When LaYSe3 (space group Pmmn) is calculated with r²SCAN+rVV10, the ΔHf is -2.24 eV per atom.
We ran r2SCAN meta-GGA on D022-MgAl3 (space group I4/mmm) and found that its unscreened Drude ħω_p is 10.04 eV, its minimum unscreened ħω_p over polarizations is 9.92 eV, its first (lowest) plasmon energy is 14.70 eV, its −ε1/ε2 at 633 nm is 1.1, its percentage of solar radiation absorbed by an opaque slab is 13 % and its fraction of daylight transmitted by a 10-nm-thick film is 8 %.
When La3Mo4O16F (space group P-1) is calculated with r2SCAN meta-GGA, the lanthanum 5d occupation number per atom is 1.0, the normalized first moment of the occupied La 5d projected density of states about the VBM is -2.84 eV, the lanthanum 4f occupation number per atom is 0.2, the normalized first moment of the occupied La 4f projected density of states about the VBM is -1.83 eV, the molybdenum 4d occupation number per atom is 3.4 and the normalized first moment of the occupied Mo 4d projected density of states about the VBM is -3.57 eV.
We ran r2SCAN meta-GGA on Sr2Pt4InAs3 (space group P-4m2) and found that its N(EF) including spin-orbit coupling is 0.52 per eV per atom.
When Ba4AgInSe6 (space group P2_1/c) is calculated with r²SCAN+rVV10, the volume is 30.9 Å^3/atom.
When Y2AuGa7 (space group P4mm) is calculated with r2SCAN meta-GGA, the dNN(Ga–Ga) is 2.39 angstrom, the first-neighbor distance r(Au–Ga) is 2.45 angstrom and the first-neighbor distance r(Y–Ga) is 3.21 angstrom.
When LiBa4Sb3O12 (space group Im-3m) is calculated with r2SCAN meta-GGA, the n-type DOS effective mass is 0.39 m0, the effective density of states for electrons at T = 300 K is 6.1e+18 cm⁻³, the CB1–CB2 separation is 3.06 eV, the hole effective mass is 2.4 m0, the hole density-of-states effective mass is 6.1 m0 and the effective density of states for holes at T = 300 K is 3.8e+20 cm⁻³.
When PrH2Br (space group R-3m) is calculated with r²SCAN+rVV10, the ΔHf is -1.23 eV per atom.